First-principles data

A Ga atom (bonded to 4 O; 3.49 Å from the defect) at an O vacancy with one H 4.1 Å away (charge +1; as H on metal; the missing O was bonded to 3 Ga; the metals nearest to the vacant site are Ga at 2.2 Å, Ga at 2.6 Å, Ga at 2.9 Å, Ga at 3.1 Å and Ga at 3.1 Å) in amorphous In-Ga-O with In:Ga = 1:5 was studied in LAK on r2SCAN geometries (remark: such values missed their lab check; a learned potential made the glass), where its quadrupole coupling C_Q of ⁷¹Ga equals -18.9 MHz.